Simulation summary

## gaseous Sb(OMe), name: methoxoantimony
binary-encounter-Bethe (BEB) theory on G0W0 levels//ωB97X-D3(BJ) results
remark: this method missed its lab check
maximum total ionisation cross section by electron impact: 9.69 Å²

## gaseous AlClBr2, name: dibromochloroaluminium
binary-encounter-Bethe (BEB) theory on G0W0 levels//ωB97X-D3(BJ) results
remark: this method missed its lab check
maximum total ionisation cross section by electron impact: 14.1 Å²

## gaseous V(NCO)4, name: tetrakis(isocyanato)vanadium
binary-encounter-Bethe (BEB) theory on Hartree-Fock orbitals with an ωB97M-V threshold results
remark: not checked against measurements; its ionization threshold is unsure
maximum total ionisation cross section by electron impact: 17.8 Å²
incident electron energy at maximum ionization cross section: 98 eV

## gaseous Si(CH2tBu)F3, name: trifluoro(neopentyl)silane
binary-encounter-Bethe (BEB) theory on Hartree-Fock orbitals with an ωB97M-V threshold results
remark: this method missed its lab check
maximum total ionisation cross section by electron impact: 17.0 Å²